DFT results

GdNiSb (F-43m) was studied in DFT (r2SCAN), where its mean phonon frequency (Gd) equals 120 cm-1, its mean phonon frequency (Ni) equals 146 cm-1 and its mean phonon frequency (Sb) equals 133 cm-1.

Within DFT (r2SCAN), Cs2RuO4 (Pnma) is found to have a mean phonon frequency (Cs) of 59 cm-1, a mean phonon frequency (Ru) of 220 cm-1 and a mean phonon frequency (O) of 353 cm-1.

CaIn (Pm-3m) was studied in DFT (r2SCAN), where its mean phonon frequency (Ca) equals 154 cm-1 and its mean phonon frequency (In) equals 74 cm-1.

Within DFT (r2SCAN), In2CrS4 (Imma) is found to have a mean phonon frequency (In) of 117 cm-1, a mean phonon frequency (Cr) of 178 cm-1 and a mean phonon frequency (S) of 235 cm-1.

Ta3S2 (Aem2) was studied in DFT (r2SCAN), where its mean phonon frequency equals 214 cm-1, its Debye temperature of the mean phonon frequency equals 411 K, its widest phonon gap equals 31 cm-1, its zero point energy equals 39.9 meV/atom and its isochoric specific heat at 298 K equals 0.185 J/(g K).

Within DFT (r2SCAN), YPdGa2 (Cmcm) is found to have a mean phonon frequency (Y) of 136 cm-1, a mean phonon frequency (Pd) of 122 cm-1 and a mean phonon frequency (Ga) of 151 cm-1.

Within DFT (r2SCAN), LiCaGaN2 (P2_1/c) is found to have a mean phonon frequency (Li) of 445 cm-1, a mean phonon frequency (Ca) of 228 cm-1, a mean phonon frequency (Ga) of 227 cm-1 and a mean phonon frequency (N) of 462 cm-1.

Sr2ZnO3 (C2/c) was studied in DFT (r2SCAN), where its mean phonon frequency (Sr) equals 140 cm-1, its mean phonon frequency (Zn) equals 201 cm-1 and its mean phonon frequency (O) equals 348 cm-1.

Within r2SCAN+rVV10, BaSrGaGeN (P2_1/m) is found to have a mean phonon frequency (Ba) of 94 cm-1, a mean phonon frequency (Sr) of 110 cm-1, a mean phonon frequency (Ga) of 176 cm-1, a mean phonon frequency (Ge) of 138 cm-1 and a mean phonon frequency (N) of 355 cm-1.

Within DFT (r2SCAN), tetragonal KN3 is found to have a mean phonon frequency (K) of 119 cm-1 and a mean phonon frequency (N) of 617 cm-1.

Within DFT (r2SCAN), rhombohedral double perovskite Ba2BiSbO6 is found to have a mean phonon frequency (Ba) of 94 cm-1, a mean phonon frequency (Bi) of 111 cm-1, a mean phonon frequency (Sb) of 238 cm-1 and a mean phonon frequency (O) of 339 cm-1.

Ba3B2N4 (P2_12_12_1) was studied in DFT (r2SCAN), where its mean phonon frequency (Ba) equals 92 cm-1, its mean phonon frequency (B) equals 783 cm-1 and its mean phonon frequency (N) equals 448 cm-1.